DFT results

Crystal; Space group; Theory; Density [g/cm³]; Mean distance to the nearest neighbour [Å]; Lattice constant a [Å]; Lattice constant c [Å]; Mean distance from the In site to its 11 nearest neighbours [Å]
rhombohedral In2Li2SrP2; R-3m; r2SCAN; 4.285; 2.671; 4.197; 29.95; 3.231